Simulation summary

HfZr4Se7Te3 (P3m1, trigonal), Bi-on-Zr substitution (site 1 of 4), 25% Bi-doped | LDA | DOS within ~0.4 eV of EF 0.304 states/eV per atom